With r2SCAN+rVV10, we obtain for C10H18N2O5 (No. 4) a first-neighbor distance r(H–N) of 1.02 angstrom, a first-neighbor distance r(H–O) of 1.02 angstrom, a first-neighbor distance r(C–H) of 1.09 angstrom and a first-neighbor distance r(C–O) of 1.22 angstrom.
Calculations on Rb2K2RuO4 (C2/m) with DFT (r2SCAN) yield an O 2p electron count per atom (filled states) of 5.0 and a centre of gravity of the occupied O 2p states with respect to the top of the valence band of -2.55 eV.
Calculations on Cu8Ba8O19 (No. 1) with DFT (r2SCAN) yield a ⟨V_Bader⟩(Ba) of 23.5 Å^3, a ⟨V_Bader⟩(Cu) of 10.1 Å^3 and a ⟨V_Bader⟩(O) of 13.0 Å^3.
With r2SCAN with spin–orbit coupling, we obtain for HfFe2Ba3O8 (No. 164) a magnetic anisotropy constant K of -0.16 MJ/m³ and a magnetic anisotropy energy (MAE) of -0.11 meV per magnetic atom.